- Hg3AlCl4 [P-1]: r2SCAN+D4 formation energy from the elements -1.10 eV atom⁻¹
- Pb(OH)2 [Cc]: r2SCAN+rVV10 formation energy from the elements -1.10 eV atom⁻¹ [measured: Pb(OH)2 (phase not stated): formation enthalpy -515.9 kJ/mol (298 K)]
- LiGd2SbO6 [P21/c]: PBE formation energy from the elements -2.58 eV atom⁻¹
- La2CuPtO6 (lanthanum copper platinum oxide) [P21/c]: r²SCAN formation energy from the elements -2.26 eV atom⁻¹
- ordered Ba0.25Ca0.75O [Pm-3m]: r²SCAN formation energy from the elements -2.92 eV atom⁻¹
- Ac2ThO4Br2 [P-3m1]: r2SCAN+rVV10 formation energy from the elements -3.50 eV atom⁻¹
- AlNbBr8 [Cmcm]: r2SCAN+D4 formation energy from the elements -1.12 eV atom⁻¹
- KFeP (potassium iron phosphide) [P4/nmm]: r²SCAN formation energy from the elements -0.45 eV atom⁻¹
- MnCr2S4 [C2/m]: r2SCAN+rVV10 formation energy from the elements -1.09 eV atom⁻¹
- Sr-Bi compound Sr4Bi3 [I-43d]: PBE formation energy from the elements -0.90 eV atom⁻¹
- IrTe2 (iridium telluride) [Pa-3]: PBE formation energy from the elements -0.20 eV atom⁻¹
- NbTe2I2 [P-1], no spin: r2SCAN+rVV10 formation energy from the elements -0.47 eV atom⁻¹
- NaCrO(SO4) [C2/c]: r²SCAN formation energy from the elements -1.85 eV atom⁻¹
- YAuH2 (yttrium gold hydride) [P3m1]: PBE formation energy from the elements -0.49 eV atom⁻¹
- AgAuF8 (silver gold fluoride) [R-3]: PBE formation energy from the elements -0.84 eV atom⁻¹
- LiBaBr3 [Pm-3m]: r2SCAN+rVV10 formation energy from the elements -2.15 eV atom⁻¹
- Co3Al3Cr2O12 (cobalt aluminum chromium oxide) [R-3]: r2SCAN+U formation energy from the elements -2.28 eV atom⁻¹
- Rb3Mn4CuP4 (rubidium manganese copper phosphide) [I4/mmm]: r²SCAN formation energy from the elements -0.58 eV atom⁻¹
- Ag7Hg2Cl11 (silver mercury chloride) [C2/m]: r²SCAN formation energy from the elements -0.65 eV atom⁻¹
- FeNbI6 [Cm]: r2SCAN+U formation energy from the elements -0.47 eV atom⁻¹
- FeMoO4Br [P4/nmm]: r2SCAN+U formation energy from the elements -1.62 eV atom⁻¹
- ZrNTe [P4/nmm]: r2SCAN+rVV10 formation energy from the elements -1.24 eV atom⁻¹
- Rb5Lu(O2)4 [I-4]: r²SCAN formation energy from the elements -1.53 eV atom⁻¹
- AgI (silver iodide) [P63mc]: r2SCAN+rVV10 formation energy from the elements -0.27 eV atom⁻¹ [measured: AgI (phase not stated): formation enthalpy -62.38 kJ/mol (298 K)]
- Dy-Pt-Au-In compound Dy2PtAu3In2 [P-4m2]: PBE formation energy from the elements -0.76 eV atom⁻¹
- LiMg2Sn [F-43m]: r²SCAN formation energy from the elements -0.18 eV atom⁻¹
- CaGdCrO4 (calcium gadolinium chromium oxide) [Aem2]: r²SCAN formation energy from the elements -3.14 eV atom⁻¹
- BaCuP (barium copper phosphide) [P63/mmc]: HSE06 formation energy from the elements -0.88 eV atom⁻¹
- NdRh2As2 (neodymium rhodium arsenide) [P4/nmm]: r²SCAN formation energy from the elements -1.03 eV atom⁻¹
- Ba4Cu3TeO12 [C2/m]: r²SCAN formation energy from the elements -1.78 eV atom⁻¹
- BaRh2O4 [P21/m]: r²SCAN formation energy from the elements -1.58 eV atom⁻¹
- AgLuTe2 (silver lutetium telluride) [R-3m]: HSE06 formation energy from the elements -0.98 eV atom⁻¹